Computed values

We ran r²SCAN on Lu5Pd4Zr10N20 in C2/m, no. 12 and found that its ΔH_f is -1.48 eV atom⁻¹.
When LaPrSn6 in Fm-3m, no. 225 is calculated with r²SCAN, the ΔH_f is -0.53 eV atom⁻¹.
We ran r²SCAN+rVV10 on KIr2Sb2 in I4/mmm, no. 139 and found that its ΔH_f is -0.32 eV atom⁻¹.
When PbLa3Sb4Se4S8 in P1, no. 1 is calculated with r²SCAN+rVV10, the ΔH_f is -1.11 eV atom⁻¹.
We ran r²SCAN on NaLi3GeO4 in I4_1/a, no. 88 and found that its ΔH_f is -2.08 eV atom⁻¹.
When BaSc15Te16 in P-3m1, no. 164 is calculated with r²SCAN+rVV10, the ΔH_f is -1.34 eV atom⁻¹.
When ScClF2 in Cmmm, no. 65 is calculated with HSE06+D3, the ΔH_f is -3.56 eV atom⁻¹.
We ran HSE06 on antimony pentoxide in C2/m, no. 12 and found that its ΔH_f is -1.23 eV atom⁻¹. Measurements on Sb2O5 (C2/c) find a formation enthalpy of -232 kcal/mol (298 K).
We ran r²SCAN on Cs2Li2ZrS4 in P4_2/mcm, no. 132 and found that its ΔH_f is -1.64 eV atom⁻¹.
We ran HSE06 on AgInSi2O6 in C2/c and found that its ΔH_f is -2.16 eV atom⁻¹.
We ran r²SCAN+rVV10 on GaB4As5 in I-4, no. 82 and found that its ΔH_f is -0.09 eV atom⁻¹.
When NiIn3 in Cm, no. 8 is calculated with r²SCAN, the ΔH_f is -0.15 eV atom⁻¹.
When Hf3Os2AuBi in I4/mmm, no. 139 is calculated with r²SCAN, the ΔH_f is -0.55 eV atom⁻¹.
When BaLa12Sn2TcO24 in R-3 is calculated with r²SCAN, the ΔH_f is -3.19 eV atom⁻¹.
We ran r²SCAN+rVV10 on Cs2CuVSe4 in Fddd, no. 70 and found that its ΔH_f is -1.11 eV atom⁻¹.
We ran vdW-DF-cx on Y3O3SeCl in R-3m and found that its ΔH_f is -3.27 eV atom⁻¹.